Calculated properties

With r2SCAN+rVV10//rev-vdW-DF2, we obtain for the surface reaction SiH4_ads → SiH3_ads + H_ads on Mo(110) with 7.1 × 10¹⁴ cm⁻² of preadsorbed F (1.12 nm² cell) (remark: the same calculation in rev-vdW-DF2 missed its lab check on clean surfaces' barriers; the layer rearranges into a higher form than its reference, and a lower one may exist; an adsorbed state may be short-lived; it may split as it lands) an E_a from the adsorbed reactant of 0.02 eV. With rev-vdW-DF2, we obtain for the decomposition of chemisorbed or physisorbed COH to surface-bound CO and H on Ni/Si-terminated NiSi(111) (remark: this method missed its lab check) an E_a from the adsorbed reactant of 0.48 eV. With optB88-vdW//rev-vdW-DF2, we obtain for the reaction H2* → 2 H* on Ru(0001) precovered with 1.3 cymene per nm² (1.59 nm² cell, cymene: p-cymene) (remark: the same calculation in rev-vdW-DF2 missed its lab check on clean surfaces' barriers; an adsorbed state may be short-lived; the top lies below the separated reactants or products) an E_a from the adsorbed reactant of -0.03 eV. Calculations on RuSi(110) (CsCl type, Ru/Si-terminated): cyclo[CH2CH2CH2CH2CHCH]* → cyclo[CH2CH2CH2CHCHCH]* + H* with RPBE//rev-vdW-DF2 (remark: the reactant is unbound in this method, so this means little) yield an E_a from the adsorbed reactant of 1.04 eV.